First-principles data

[HSE06 hybrid DFT] model 3 of an O vacancy near the interface of SiO2 on polar 4H-SiC faces, 1.1 Å deep in amorphous SiO2 measured from interface 1, SiO2 on the (0001) Si face of 4H-SiC, site bonded to 2 Si atoms (remark: one site in one model; a metastable level; this method missed its lab check): E_vert(+2 → +1) − EV in 4H-SiC = 1.88 eV, reorganization energy in the final charge state, q = +2 → +1 = 1.10 eV, offset ΔQ of the potential energy minima in the configuration coordinate diagram, +2/+1 = 3.4 amu^½ Å